We ran r²SCAN+D4 on La₇O₈Te₂ (I4mm, tetragonal) and found that its atomic volume is 22.6 A^3/atom. We ran r²SCAN on Th₂O₂S (P-3m1, trigonal) and found that its D_calc is 9.63 g/cc, its decomposition energy (negative if stable) is 31 meV per atom, its energy of cohesion is 7.41 eV atom⁻¹ and its density of states at the Fermi level is 0.28 per eV per atom. We ran r²SCAN+rVV10 on the (21-31) facet of strontium yttrium palladium phosphide (Sr₂Y₃Pd₉P₇) (P-6, hexagonal) and found that its surface energy is 1.32 J/m². When TlSbTe₂(10-17) (R-3m, rhombohedral) is calculated with r²SCAN, the molecular H₂O adsorption energy (DFT, r2SCAN) is -0.30 eV. We ran r²SCAN on Ni₄BeHg₂Zn₂ intermetallic (I4/mmm, tetragonal) and found that its D_calc is 10.98 g/cc, its decomposition energy (negative if stable) is 130 meV per atom, its energy of cohesion is 2.99 eV atom⁻¹ and its density of states at the Fermi level is 0.48 per eV per atom. When the point defect Hᵢ in orthorhombic GeS is calculated with the study of a defect (r²SCAN+rVV10, against HSE06's band edges), the E_f(defect) at E_F = (E_V + E_C)/2 for the most favorable chemical potentials is 1.34 eV. When TiWFe₄Al₂ intermetallic (R3m, rhombohedral) is calculated with HSE, the computed energy gap is 0.00 eV. When Ni₂₄Ru₃OsZn₄ intermetallic (Pm-3m, cubic) is calculated with r²SCAN, the G is 95 GPa and the modulus of elasticity is 247 GPa. We ran r²SCAN on nickel ruthenium aluminum silicide (Ni₆RuAl₅Si₃) (R3m, rhombohedral) and found that its bulk modulus B is 182 GPa. When LiGaNb₂Se₄Cl₃ (R3, rhombohedral) is calculated with optB86b-vdW, the atomic volume is 23.9 A^3/atom. We ran r²SCAN on Y2S3 (R-3c) and found that its D_calc is 3.58 g/cc, its decomposition energy (negative if stable) is 20 meV per atom and its energy of cohesion is 5.81 eV atom⁻¹. Measurements on Y2S3 (P21/m) find a cohesive energy of 5.91 eV per atom (heats of formation). Measurements on Y2S3 (monoclinic, P21/m) find a density of 3.87 g/cm³ (theoretical density). We ran r²SCAN on calcium hafnium nitride (CaHfN₂) (R-3m, rhombohedral) and found that its bulk modulus B is 181 GPa.